Computed values

formula & symmetry & case & functional & result & experimental value \\
\hline
SrPbTi2O6 & I-42m, tetragonal & - & PBEsol & lattice parameter along the a axis 5.518 Å; c-axis lattice parameter 7.840 Å; crystal density 6.770 g/cc; mean distance to the closest neighbouring atom 2.097 Å & - \\
Ta3NbC4 & R-3m & +1.5% biaxial strain in the (0001) plane & LDA & lattice parameter along the a axis 3.176 Å; c-axis lattice parameter 30.33 Å; crystal density 12.86 g/cc; mean distance to the closest neighbouring atom 2.222 Å; minimum distance from Ta to its nearest neighbors 2.216 Å; distance from tantalum to the furthest atom in its first coordination sphere 2.229 Å & - \\
hcp Sc & P63/mmc & at 4.5 GPa & PBE & lattice parameter along the a axis 3.243 Å; c-axis lattice parameter 5.028 Å; crystal density 3.260 g/cc; mean distance to the closest neighbouring atom 3.135 Å; minimum distance from Sc to its nearest neighbors 3.135 Å; distance from scandium to the furthest atom in its first coordination sphere 3.243 Å & Sc (hcp, P63/mmc) at ambient pressure: a = 3.308, c = 5.265 Å (293 K); Sc (hex, P63/mmc) at ambient pressure: density = 2.99 g/cm³ \\
NbWCo6 & P-6m2, hexagonal & -1.2% isotropic strain within the (0001) plane & PBEsol & lattice parameter along the a axis 5.006 Å; c-axis lattice parameter 4.094 Å; crystal density 11.78 g/cc; mean distance to the closest neighbouring atom 2.426 Å; minimum distance from Nb to its nearest neighbors 2.503 Å; distance from niobium to the furthest atom in its first coordination sphere 2.547 Å & - \\
Au3AgIn & P3m1, trigonal & -1% isotropic strain within the (0001) plane & LDA & lattice parameter along the a axis 4.431 Å; c-axis lattice parameter 5.614 Å; crystal density 14.15 g/cc; mean distance to the closest neighbouring atom 2.706 Å; minimum distance from Au to its nearest neighbors 2.682 Å; distance from gold to the furthest atom in its first coordination sphere 3.163 Å & - \\
HfTi2N3 & I4/mmm, tetragonal & +0.75% isotropic strain within the (001) plane & PBE & lattice parameter along the a axis 3.114 Å; c-axis lattice parameter 13.08 Å; crystal density 8.279 g/cc; mean distance to the closest neighbouring atom 2.107 Å; minimum distance from Hf to its nearest neighbors 2.198 Å; distance from hafnium to the furthest atom in its first coordination sphere 2.202 Å & - \\
WMo3S8 & Pmm2, orthorhombic & +1% isotropic strain within the (010) plane & PBE+D3(BJ) & lattice parameter along the a axis 3.181 Å; lattice parameter b 12.04 Å; c-axis lattice parameter 5.510 Å; crystal density 5.728 g/cc; mean distance to the closest neighbouring atom 2.407 Å; minimum distance from Mo to its nearest neighbors 2.406 Å & - \\
In2Ga2SSe3 & P3m1, trigonal & - & PBE+D3(BJ) & lattice parameter along the a axis 3.856 Å; c-axis lattice parameter 16.27 Å; crystal density 5.056 g/cc; mean distance to the closest neighbouring atom 2.539 Å & - \\